BaLaAu₂ (space group Fm-3m), (211) surface by DFT (PBE) → E_vac − E_F 2.7 eV
SrPt₂Sb₂ (space group P4/nmm), (110) surface by DFT (r2SCAN) → E_vac − E_F 3.9 eV